DFT results

| crystal | space group | method | remark | energy of mixing from Li3BiO4 and Li3TaO4 in the I-43m structure [meV/atom] |
|---|---|---|---|---|
| Li₁₂TaBi₃O₁₆ | No. 160 | PBEsol0 | doubtful: it includes the strain energy of another functional's geometry | -0.467 |